First-principles data

Q: What does r2SCAN+rVV10 with HSE06 band edges give for the MoO3(100)/SnSb2Te4(0001) interface?
A: The valence band offset of MoO3 with respect to SnSb2Te4 is -2.62 eV and the conduction band offset of MoO3 with respect to SnSb2Te4 is 0.369 eV.

Task: estimate the r²SCAN result for a (411) slab of bcc V.
Answer: vacuum work function 3.81 eV
Measurements on V (bcc, Im-3m) find a work function of 4.3 eV (photoelectric emission).

Q: What does r2SCAN+rVV10 with HSE06 band edges give for P-6m2 LiPd(10-10) on Pnnm In4Te3(010) (remark: this method failed a lab check: a barrier's change between two metals on one substrate)?
A: The Schottky barrier height for electrons is 0.205 eV and the Schottky barrier height for holes is 0.261 eV.

Task: estimate the r2SCAN+rVV10 result for CuZn(110) on Zr-ended Zr2SnC(0001) (211 MAX structure).
Answer: interface separation energy 3.64 J m-2, effective work of adhesion min(W_sep, 2γ_metal) 3.23 J m-2, equilibrium contact angle 0 ° and interfacial distance 2.35 Å

Q: What does r2SCAN+rVV10 with HSE06 band edges give for K2O(111) contacted by LiGa(111) (remark: this method failed a lab check: a barrier's change between two metals on one substrate)?
A: The Schottky barrier height for electrons is 0.951 eV and the Schottky barrier height for holes is 2.26 eV.

Q: What does r2SCAN+rVV10 give for ErSb(100) on Sr2Ge(001) (remark: this method failed a lab check: work of separation)?
A: The work of separation per unit area is 0.859 J m-2.

Task: estimate the r2SCAN+rVV10 result for tetragonal GeO2(110) on CsS(011).
Answer: work of separation per unit area 0.359 J m-2, shortest interatomic distance across the interface 2.96 Å and interfacial dipole 2.61 eV

Task: estimate the r2SCAN+rVV10 result for Mg(10-10) on Ni3Sn4(100).
Answer: shortest interatomic distance across the interface 2.49 Å

Task: estimate the r2SCAN+rVV10 result for P63/mmc Tc(0001) on Pmmn CuTe(001).
Answer: work of separation per unit area 1.72 J m-2, shortest interatomic distance across the interface 2.69 Å and contact potential difference 0.119 eV

Q: What does r2SCAN+rVV10 give for Pt(111) on Cu2GeTe3(101)?
A: The work of separation per unit area is 2.24 J m-2, the shortest interatomic distance across the interface is 2.33 Å and the contact potential difference is 1.27 eV.

Task: estimate the r2SCAN+rVV10 result for Co2FeAl(100) on BiCuS2(001).
Answer: shortest interatomic distance across the interface 2.17 Å and interfacial dipole -0.635 eV

Q: What does r2SCAN+rVV10 give for tetragonal ZrO2(001) on InBO3(10-14)?
A: The work of separation per unit area is 1.15 J m-2, the shortest interatomic distance across the interface is 2.11 Å and the interfacial dipole is 0.372 eV.